α-Al2O3 (R-3c), Ir dopant on an Al site, overall spin moment 1 μB when the defect charge is +1, 0 μB when it is 0
functional: DD-r2SCAN
remark: such values missed their lab check
lattice relaxation energy in charge state +1, starting from the relaxed structure of charge state 0: 1.05 eV
S_HR in charge state +1, from the geometry of charge state 0: 12
accepting-mode phonon energy ħΩ for charge state +1, along the +1/0 configuration coordinate: 83 meV
lattice relaxation energy in charge state 0, starting from the relaxed structure of charge state +1: 1.05 eV
S_HR in charge state 0, from the geometry of charge state +1: 12
accepting-mode phonon energy ħΩ for charge state 0, along the +1/0 configuration coordinate: 82 meV

a-InGaZnO4 (low density, 5.53 g/cc), In atom (bonded to 6 O at 2.10 to 2.26 Å), quenched structure 1, no defects
functional: r2SCAN with semicore states
remark: such values missed their lab check, which had only other elements; a learned potential made the glass
indium-115 quadrupolar coupling C_Q: 206 MHz

clean InN(10-10) surface, reaction NH3(g) → NH2* + H* (dissociative adsorption; NH2 goes to the In atom and H to the N atom) at two bonded surface atoms (bare In and bare N), surface supercell of 1.61 nm²
functional: RPBE//r2SCAN+rVV10
remark: not checked against measurements
E_ads before reaction (negative = bound): -0.90 eV
reaction energy with the separated reactants as the zero of energy, to the product: -1.67 eV

C2H5* → C2H4* + H* on Si-precovered Co/Si-terminated CoSi(100) (15.4 Si/nm²), A = 1.17 nm²
functional: rev-vdW-DF2
remark: not checked against measurements; the surface itself rearranges; the layer rearranges into a higher form than its reference, and a lower one may exist
reaction energy with each species adsorbed separately: -0.20 eV

amorphous SiO2 surface bearing 4.1 OH groups per nm², reaction [C5H13O2Si]* + Ru(PhEt)(Et-chd) → [C5H13O2Si]Ru(PhEt)* + Et-chd (Ru(PhEt)(Et-chd) = (1-ethyl-1,4-cyclohexadiene)(ethylbenzene)ruthenium) at a full inhibitor layer of trimethoxy(propyl)silane (bound by Si(nPr)(OMe)3 + H* → SiC5H13O2* + CH4O; 2.8 per nm²), 1.45 nm² surface unit cell, gas-phase pressure of 10 Pa
functional: transition-state theory on rev-vdW-DF2//r2SCAN+rVV10
remark: not checked against measurements; from a constrained structure, not a true saddle; one patch of a glass that a learned potential made; the constraint may raise the top; the slab has a lower form; the true top may be higher; with estimated vibrations
lg of the reactive collision probability at the surface at 250 °C: -31.4

Pca2_1 Hf0.5Zr0.5O2:Si with 6.25% Si on the cation sublattice and 3.12% uncompensated O vacancies on the O sublattice, zero pressure, one Hf15Zr15Si2O62 SQS
functional: DFT (PBEsol)
remark: not checked against measurements; the polar phase is strongly distorted
a lattice parameter: 5.246 Å
b-axis lattice constant: 5.028 Å
unit-cell parameter c: 5.033 Å

a free-standing (111) film of 5 cation layers cut from polar orthorhombic (Pca21) Hf0.5Zr0.5O2, polar axis c, Hf and Zr in alternate planes, 1×2 cell, with 3 × (OH⁻ added on the positive face and H⁺ added on the negative face) per 91 Å² cell
functional: r2SCAN+rVV10
remark: not checked against measurements
polar displacement at the film center normalized to the bulk value (along the bulk polar direction): 126 %
in-plane polar displacement of cations relative to anions at the film centre (magnitude): 0.279 Å
relative cation–anion displacement at the centre of the film (positive for cations shifted towards the positive surface): 0.237 Å

HfO2(001) (monoclinic, hydroxylated, bridging OH at 7.6 nm⁻²), Cl atom (in Cl4Ta; bonded to Ta; accepting an H bond from O) of the adsorbed product of the step O-H* + TaCl5 → O-TaCl4* + HCl, at a coverage of 0.95/nm²
functional: PBEsol ΔSCF on r2SCAN+rVV10 geometries
remark: its lab check passed, but had no case like this; the product may have lower forms
BE(Cl 2p3/2) relative to E_vac of the surface prior to adsorption (single-line experimental calibration): 203.23 eV

gas-phase dissociative ionization e⁻ + SiH2(NHMe2) → SiH(NHMe2)⁺ + H + 2 e⁻
functional: B2GP-PLYP-D3(BJ)//ωB97X-D3(BJ)
remark: not checked against measurements
thermochemical threshold at 0 K: 9.22 eV

gaseous CoF, name: cobalt monofluoride
functional: CCSD(T)//ωB97X-D3(BJ)
remark: not checked against measurements; a ground state's spin is unsure
vertical ionisation energy (VIE): 8.64 eV
adiabatic IE: 8.56 eV
vertical first electron affinity: 1.57 eV
AEA: 1.60 eV

TaI4 → TaI3 + I (gas phase)
functional: B2GP-PLYP-D3(BJ)//ωB97X-D3(BJ)
remark: not checked against measurements; includes a large, rough spin-orbit shift; a ground state's spin is unsure
D_0: 3.42 eV

amorphous hydrogenated silicon carbonitride (a-SiCN:H) containing 39 at.% hydrogen (Si36N22C28H54 model), reaction Si-N + HF → Si-F + H-N of one molecule with one Si-N bond, at one 1.72 Å bond picked as typical, with the attacked Si bonded to 3 N and 1 C, and the leaving N to 1 H and 2 Si at angles of 118° and 128° to the bond, at the transition state
functional: r2SCAN+rVV10
remark: the glass is a bond-switching model; other bonds change too; the highest of 3 saddles; a higher saddle may lie on the way
d(Si–N) between the attacked and leaving atoms: 1.90 Å
distance from the molecule-derived F to the attacked Si site: 2.13 Å
distance between the attacking molecule's fluorine and the transferring hydrogen: 2.29 Å
interatomic distance between the departing N and the migrating H: 1.06 Å

amorphous InGaZnO_x (In/Ga/Zn molar ratio 1/3/2), O atom (bonded to 1 In, 1 Ga and 2 Zn; to 2 Ga and 1 Zn without the defect; 3.49 Å from the defect) at an O vacancy holding one H (charge -1; as H on metal; the missing O was bonded to 1 In, 1 Ga and 1 Zn; nearest metals Zn at 1.8 Å, In at 2.3 Å, Ga at 2.8 Å, Zn at 3.2 Å and Ga at 3.5 Å)
functional: HSE06 on r2SCAN geometries
remark: such values missed their lab check; a learned potential made the glass; metals trap two of the electrons, and in HSE06 such forms are almost never as stable as charge +1; includes a lasting rearrangement of the glass; the sign means little, as η is near 1
electric quadrupole coupling constant C_Q of the O-17 nucleus: 3.32 MHz

gaseous Ti(OEt)3, name: triethoxotitanium
functional: ωB97X-D3(BJ)
Hirshfeld atomic charge of Ti: 0.57 e
Hirshfeld charge on each ethoxo ligand: -0.19 e
unpaired spin population on titanium from Hirshfeld analysis: 0.98
Hirshfeld spin population on each ethoxo ligand: 0.01

reaction Rh(hfac)(CO)2* + O* → Rh(CF3C(O)CC(CF3)O)(CO)2* + OH* on Rh(111), hfac: hexafluoroacetylacetonate
functional: rev-vdW-DF2
transition-state C–H bond length for the bond being broken: 1.53 Å
H-O separation at the saddle point for the nascent bond: 1.18 Å
transition-state imaginary-mode wavenumber with immobile slab atoms, sign dropped: 1321 cm-1
net atomic Bader charges summed over the adsorbate in the transition state: -1.44 e
zero-point energy correction to the forward activation energy: -0.17 eV

electron-induced dipolar dissociation of gaseous TiCl2(OH)2 into TiCl2(OH)⁺ and OH⁻
functional: B2GP-PLYP-D3(BJ)//ωB97X-D3(BJ)
remark: not checked against measurements
thermochemical threshold at 0 K: 11.09 eV

amorphous In-Ga-Zn oxide (In:Ga:Zn = 1:1:4), O atom (bonded to 1 In and 3 Zn at 1.91 to 2.13 Å), defect-free, quenched sample 4
functional: HSE06 on r2SCAN geometries
remark: such values missed their lab check; a learned potential made the glass
electric quadrupole coupling constant C_Q of the O-17 nucleus: 3.24 MHz

one Ni atom on free-standing monolayer 1H-TaS2 with one Ta vacancy, at the transition state for passing through
functional: rev-vdW-DF2
deformation energy of the sheet: 0.67 eV

the gas-phase dissociation tBuI → tBu + I, parent molecule: tert-butyl iodide
functional: PBE0-D3(BJ)//ωB97X-D3(BJ)
remark: not checked against measurements
D_0: 2.19 eV

am-Ga2O3, Ga atom (bonded to 6 O; 2.50 Å from the defect) at interstitial H (charge +1; as a hydroxyl; nearest metals Ga at 2.4 Å, Ga at 2.5 Å, Ga at 2.6 Å, Ga at 2.6 Å and Ga at 2.7 Å)
functional: LAK on r2SCAN geometries
remark: such values missed their lab check; a learned potential made the glass
⁷¹Ga quadrupole coupling constant (C_Q): 9.1 MHz

a single Ru adatom on Pt(111), unreacted with the surface
functional: RPBE
remark: the same calculation in r2SCAN+rVV10 missed its lab check
E_b = E_slab + E_atom − E_slab+atom: 4.07 eV

face-centered cubic Ir, vacancy-assisted diffusion of substitutional Ag on Ir sites, path: the lowest for long-range travel
functional: r2SCAN meta-GGA
E_m: 2.70 eV

otherwise H-terminated Si(110), reaction I* + H* → HI(g) (recombinative desorption) at two bonded surface atoms (Si-I and Si-H), surface supercell of 1.25 nm²
functional: rev-vdW-DF2//r2SCAN+rVV10
remark: r2SCAN+rVV10 missed its lab check on barriers
E_act: 2.73 eV

gaseous TaCl3I⁻, triplet, anion of: trichloroiodotantalum
functional: ωB97X-D3(BJ)
Hirshfeld atomic charge of Ta: 0.27 e
partial charge per Cl atom (Hirshfeld): -0.31 e
Hirshfeld atomic charge of I: -0.33 e
unpaired spin population on tantalum from Hirshfeld analysis: 1.57
Hirshfeld ρ_s per Cl atom: 0.10
unpaired spin population on iodine from Hirshfeld analysis: 0.13

Al/Co-terminated CoAl(110) with one Al atom 4.1 Å below the surface replaced by W
functional: rev-vdW-DF2
remark: this method missed its lab check on pure metals
ΔE_sub (W from W(s), Al to Al(s)): 1.51 eV

Ag monomer at a close-packed step on Cu(100)
functional: r2SCAN+rVV10
remark: this method missed its lab check on metal adatoms
ΔE_ads at the bottom of the step, from the free atom (negative for exothermic adsorption): -3.237 eV

Ru(0001) with a quarter monolayer of atomic oxygen adsorbed at hcp hollows in a (2×2) arrangement, Zr atom (bonded to 3 N and 5 C, and to O of the surface) of intact adsorbed ZrCp(NMe2)3, at a coverage of 0.99/nm²
functional: RPBE ΔSCF on r2SCAN+rVV10 geometries
remark: not checked against measurements; less sure for a transition metal in a compound
core-level Zr 3d5/2 binding-energy shift (relative to Zr bonded to 3 N and 5 C in gaseous ZrCp(NMe2)3, after adding the adsorbate-free surface's work function): 0.23 eV

bare CoSi2(111) slab whose topmost trilayer is Si–Co–Si, O atom (bonded to 2 O) of intact adsorbed O3, at a coverage of 0.91/nm²
functional: r2SCAN+rVV10
remark: at best metastable, as a reacted form is lower
O-O bond distance: 1.49 Å
height along the surface normal, measured from the adsorbate-free slab's topmost heavy atom: 1.9 Å

the gas-phase dissociative ionization e⁻ + MgCl(SMe) → Mg(SMe) + Cl⁺ + 2 e⁻
functional: r2SCAN-D4//ωB97X-D3(BJ)
remark: not checked against measurements
thermochemical threshold at 0 K: 17.74 eV

[PdCl2(OH)(H2O)]⁻(aq), square-planar geometry, singlet state
functional: B3LYP-D4/C-PCM with no outer waters
highest harmonic vibrational frequency: 3794 cm-1

B1 MgO, Ga(i) diffusion, path: the lowest for long-range travel, charge +3
functional: r2SCAN meta-GGA
remark: a rival form or path lies close; not checked against measurements
energy barrier to migration with the cell volume changed hydrostatically by -1.5%: 0.771 eV
energy barrier to migration with the cell volume changed hydrostatically by +1.5%: 0.750 eV
migration energy at -2% biaxial strain in the (001) plane for the most favorable orientation: 0.537 eV
migration energy at +2% biaxial strain in the (001) plane for the most favorable orientation: 0.311 eV
diffusion barrier for the most favourable orientation under uniaxial [110] loading, strain -1%: 0.700 eV
diffusion barrier for the most favourable orientation under uniaxial [110] loading, strain +1%: 0.618 eV

amorphous TiO2 surface bearing 4.1 OH groups per nm², dicarbonyl(cyclopentadienyl)(ethyl)ruthenium adsorbed, supercell area of 1.46 nm²
functional: ωB97M-V//r2SCAN+rVV10
remark: not checked against measurements; one patch of a glass that a learned potential made
ΔE_ads for the molecularly adsorbed state (negative = stable): -1.04 eV